DFT results

Within PET-MAD-S 1.6 (machine-learned potential), TiNbSi4 (titanium niobium silicide) (Pmma) (remark: without LO-TO splitting) is found to have a maximum zone-center phonon frequency (no LO-TO splitting) of 464 1/cm.